Simulation summary

detailed balance with unit sticking on r2SCAN+rVV10//rev-vdW-DF2 run on MoBr₄ on Mo(321) (remark: the same calculation in rev-vdW-DF2 missed its lab check on binding energies) finished: log10 of the thermal desorption rate constant k_des in s⁻¹ at 200 °C = -54.6, log10 of the thermal desorption rate constant k_des in s⁻¹ at 300 °C = -42.0, log10 of the thermal desorption rate constant k_des in s⁻¹ at 400 °C = -33.1
r2SCAN+rVV10 run on bare m-HfO₂(1̄11) surface, surface Hf atom (bonded to 6 O, and to Cl of the adsorbate; 0.9 Å below the adsorbate-free surface's top heavy atom; one of 2 alike) beside intact adsorbed SiCl4, adsorbed at an areal density of 0.76/nm² (remark: at best metastable, as a reacted form is lower) finished: smallest bond length d(Hf–O) = 2.04 Å, longest Hf–O bond length = 2.26 Å, Hf–Cl(ads) bond length = 2.66 Å
HISS run on monoclinic InGaZnO₄ (P2/m), W(Ga) center, cation-ordered structure, total magnetic moment 0 μB for q = +3 and 1 μB for q = +2 (remark: such values missed their lab check) finished: emission bandwidth at 0 K for hole capture by a center of charge +2 = 0.52 eV
LAK run on WBe12 (I4/mmm), r2SCAN structure finished: G/A (ballistic) across (001) = 0.380 ×10¹⁵ S/m², G/A (ballistic) across (100) = 0.264 ×10¹⁵ S/m², G/A (ballistic) across (110) = 0.278 ×10¹⁵ S/m², G/A (ballistic) across (101) = 0.354 ×10¹⁵ S/m², G/A (ballistic) across (111) = 0.339 ×10¹⁵ S/m²
r2SCAN with semicore states run on amorphous Ga-Zn oxide (Ga:Zn = 1:5), O atom (bonded to 4 Zn at 1.93 to 2.02 Å), defect-free, quenched sample 1 (remark: such values missed their lab check; a learned potential made the glass) finished: nuclear quadrupole coupling constant C_Q of ¹⁷O = 1.67 MHz
non-spin-polarized r2SCAN+rVV10//rev-vdW-DF2 run on cyclo[CH(O)CHCHCHCH]_ads → Cp_ads + O_ads on the (111) facet of Ir (remark: the same calculation in rev-vdW-DF2 missed its lab check; these minima needn't be the lowest) finished: forward reaction barrier relative to the local minimum directly before the TS = 1.058 eV, reverse activation barrier from the local minimum immediately after the transition state = 1.550 eV
DD-r2SCAN run on diamond cubic Si (Fd3̄m), (Zn(Si) + Bi(Si)) complex, total magnetic moment 1 μB for q = 0 and 0 μB for q = -1 (remark: such values missed their lab check) finished: 0 K emission peak width (FWHM) for capture of a CBM electron by the 0 charge state = 0.13 eV, emission bandwidth at 0 K for hole capture by a center of charge -1 = 0.05 eV
B2GP-PLYP-D3(BJ)//ωB97X-D3(BJ) run on the gas-phase dissociative ionization e⁻ + ZnMe2(NCMe) → ZnMe(NCMe) + CH3⁺ + 2 e⁻, NCMe: acetonitrile (remark: not checked against measurements) finished: 0 K thermochemical threshold energy = 12.86 eV
ωB97M-V//ωB97X-D3(BJ) run on electron-attachment-induced PH₃ loss from gas-phase SiH₂(PH₃) giving SiH₂⁻ (remark: not checked against measurements) finished: 0 K thermochemical threshold energy = -0.06 eV
RPBE//rev-vdW-DF2 run on reaction Si3H8* → SiH3SiH2* + SiH3* on Si-terminated tetragonal MoSi2(112) precovered with 12.1 O per nm², A = 1.24 nm² (remark: the layer has a lower arrangement that the search missed; the surface itself rearranges; may include a further rebuilding of the surface; a lower path, on which other bonds change too, may exist; only an estimate, as no saddle converged) finished: apparent activation energy relative to the gas-phase reactant = 1.74 eV
LC-ωPBE-D3(BJ)/SMD//B3LYP-D4 run on aqueous cleavage of the Si-Si bond of SiH-Si across the dimer of a nine-atom cage cut from Si(100) and capped with H (a cluster model of silicon) by water, in neat water with 3 additional explicit waters, direct route without adduct formation (remark: this method missed its lab check; the change with temperature is unreliable) finished: base-10 logarithm of the per-bond Eyring rate (s⁻¹) in neat water at 80 °C = -4.0, base-10 logarithm of the per-bond Eyring rate (s⁻¹) in neat water at 160 °C = -2.3
r2SCAN with a full core hole run on amorphous oxide with a metal composition of In:Ga:Zn = 5:1:3, O atom (neighbours Zn at 1.99 Å (which has 4 O), In at 2.13 Å (6 O), In at 2.21 Å (5 O), In at 2.31 Å (6 O)), quenched structure 2, no defects, broadening of 1 eV, energy axis shifted so the ZnO peak matches experiment (remark: such values missed their lab check; a learned potential made the glass) finished: O K-edge onset energy (σ = 0.25 Mb) = 531.45 eV, intensity-weighted mean energy of the O K-edge absorption (528–548 eV) = 538.32 eV, energy of the 1st of 2 peaks in the oxygen K-edge X-ray absorption spectrum = 533.7 eV, energy of the 2nd of 2 maxima in the oxygen K-edge X-ray absorption spectrum = 537.3 eV
HSE06-D3(BJ)//r2SCAN+rVV10 run on clean Si(001)-(2×1) under +3.0% biaxial strain, reaction 2 P (top layer) → P2(g) + a dimer vacancy (desorption of a group V dimer) at the two atoms of one dimer (bare P and bare P), surface supercell of 2.51 nm² (remark: not checked against measurements; no saddle was found) finished: activation energy relative to the initial point of the path = 5.26 eV, effective energy barrier including the desorption step (largest climb from any state to any later state) = 5.28 eV
DD-PBE0 on HSE06 geometries run on wurtzite AlN, N(Al) center, spin-1/2 center with charge +1, near-Cs symmetry finished: total net spin on aluminum atoms = 0.10 electrons, total net spin on nitrogen atoms = 0.90 electrons
r2SCAN meta-GGA run on amorphous oxide of In and Ga in the atomic ratio 1:5, O atom (neighbours Ga at 1.79 Å (which has 4 O), Ga at 1.82 Å (4 O); 3.7 Å from the defect) at an O vacancy (charge +2; the missing O was bonded to 4 Ga; nearest metals Ga at 2.2 Å, Ga at 2.2 Å, Ga at 2.5 Å, Ga at 2.7 Å and Ga at 3.5 Å) (remark: such values missed their lab check; a learned potential made the glass) finished: nuclear quadrupole coupling constant C_Q of ¹⁷O = 4.77 MHz, η_Q = 0.82
ωB97M-V//ωB97X-D3(BJ) run on gaseous MoH2F3, name: trifluorodihydridomolybdenum (remark: not checked against measurements) finished: vertical ionization potential = 9.78 eV, IE_ad (rearranged cation structure) = 8.77 eV, vertical electron affinity = 1.05 eV, adiabatic electron affinity (AEA) = 2.22 eV, anion vertical electron detachment energy (VEDE) = 3.52 eV
rev-vdW-DF2//r2SCAN+rVV10 run on β-Si₃N₄(0001) surface without terminating groups, etch step CF3I(g) → CF2 (on 1 N) + F (on 1 Si) + I (on 1 Si) (CF3I breaking its C-I bond), in-plane cell area of 1.50 nm² (remark: not checked against measurements; the surface is metastable, as it has a lower form) finished: reactant adsorption energy (negative if bound) = -1.20 eV, product energy relative to the separated reactants = -4.73 eV
ωB97M-V//ωB97X-D3(BJ) run on gaseous WOF4(AsH3), name: (arsine)tetrafluorooxotungsten finished: As 4p weight in the hole orbital created by vertical ionization = 60 %, As 4s weight in the hole orbital created by vertical ionization = 10 %, H 1s weight in the hole orbital created by vertical ionization = 10 %, F 2p weight in the hole orbital created by vertical ionization = 9 %, O 2p weight in the hole orbital created by vertical ionization = 6 %, rms radius of the hole orbital for vertical ionization = 1.9 Å
scalar-relativistic r2SCAN run on an isolated pair of neutral C and V atoms, lowest electronic state found, spin-unrestricted finished: net number of unpaired electrons at 0.8 Å = 3, net number of unpaired electrons at 0.9 Å = 3, net number of unpaired electrons at 1 Å = 1, net number of unpaired electrons at 1.1 Å = 1, net number of unpaired electrons at 1.2 Å = 1, net number of unpaired electrons at 1.3 Å = 1
ωB97M-V/C-PCM//B3LYP-D4 run on the aqueous oxidation of the Si-Si bond of SiH(OH)-Si on an edge of a ten-atom cage cut from silicon and capped with H, as on a (100) face (a cluster model of silicon) by peracetic acid, 3 further explicit waters, etchant at 1 mol/L, multistep oxidation (remark: this method missed its lab check; the change with temperature is unreliable; a lower path may exist) finished: decadic logarithm of the Eyring–Polanyi rate per bond in s⁻¹ at 80 °C with etchant at 1 mol dm⁻³ = -2.0
PBE0-D3(BJ)//ωB97X-D3(BJ) run on dissociative electron attachment to gas-phase IrH(CO) yielding H⁻ and Ir(CO) (remark: not checked against measurements; includes a large, rough spin-orbit shift) finished: 0 K thermochemical threshold energy = 2.11 eV
r2SCAN+rVV10 run on free-standing (112) slab of tetragonal (P42/nmc) Hf₀.₅Zr₀.₅O₂ with 10 cation layers, 3.6 x 3.6 x 5.2 Å reference cell for hkl, interleaved Hf and Zr planes, uncovered surfaces (remark: not checked against measurements; it may have no barrier to the lower form; only metastable; the k-mesh can miss a band edge) finished: ionization energy averaged over both surfaces = 6.53 eV, depth of the conduction band minimum below the vacuum level, averaged over both faces = 2.42 eV, calculated bandgap (counting any surface states) = 4.11 eV
r2SCAN+rVV10//rev-vdW-DF2 run on the reaction CH3C(CH2)CHC(CH2)CH2* → CH3C(CH)CHC(CH2)CH2* + H* on Ru(10-15) (remark: the same calculation in rev-vdW-DF2 missed its lab check) finished: intrinsic activation energy of the surface step, from the adsorbed reactant = 0.81 eV
r2SCAN ΔSCF on HSE06 geometries run on amorphous HfO2 on amorphous InGaZnO4, Ga atom (bonded to 3 O at 1.80 to 1.82 Å and 1 F at 1.88 Å; bonded to the added F; 3.3 Å into the amorphous InGaZnO4 from the interface) at an O vacancy with added F (charge +1; 2.6 Å into the amorphous InGaZnO4 from the interface) in a stack (remark: atoms' shifts narrowly missed their lab check; one small model of the interface; includes a wider rearrangement of the stack) finished: Ga 2p chemical shift from the average binding energy in the bulk-like region of the amorphous InGaZnO₄ in the absence of the defect = 0.77 eV